Calculations on CuGaPd3(511) surface (space group Cmmm, #65) with DFT-r2SCAN yield a surface energy σ of 1.37 J/m2.

With DFT-r2SCAN, we obtain for InSc5(010) surface (space group Cmmm, #65) a surface energy σ of 1.20 J/m2.

Calculations on Bi16InMg7O48(111) surface (space group Fmmm, #69) with DFT-r2SCAN yield a surface energy σ of 1.23 J/m2.

Calculations on Be2MgZr2(001) surface (space group P4/mbm, #127) with DFT-r2SCAN yield a surface energy σ of 1.84 J/m2.